AlVSc (#74)
functional: r²SCAN
3d orbital population per Sc atom (occupied states): 1.8
band center ε_3d − E_F of occupied Sc states: -1.36 eV
3d orbital population per V atom (occupied states): 4.0
band center ε_3d − E_F of occupied V states: -1.19 eV
3p orbital population per Al atom (occupied states): 2.7
band center ε_3p − E_F of occupied Al states: -2.45 eV

ThCr2Si2-type Ni2BaAs2
functional: r²SCAN
5p orbital population per Ba atom (occupied states): 6.0
band center ε_5p − E_F of occupied Ba states: -13.87 eV
3d orbital population per Ni atom (occupied states): 8.9
band center ε_3d − E_F of occupied Ni states: -2.14 eV
4s orbital population per As atom (occupied states): 1.7
band center ε_4s − E_F of occupied As states: -11.54 eV

Sc3IrAl3Si2 (P-62m)
functional: r²SCAN
3d orbital population per Sc atom (occupied states): 1.9
band center ε_3d − E_F of occupied Sc states: -2.49 eV
5d orbital population per Ir atom (occupied states): 8.2
band center ε_5d − E_F of occupied Ir states: -3.47 eV
3p orbital population per Al atom (occupied states): 2.3
band center ε_3p − E_F of occupied Al states: -4.17 eV

SnPd7P2 (#139)
functional: r²SCAN
3p orbital population per P atom (occupied states): 3.5
band center ε_3p − E_F of occupied P states: -5.45 eV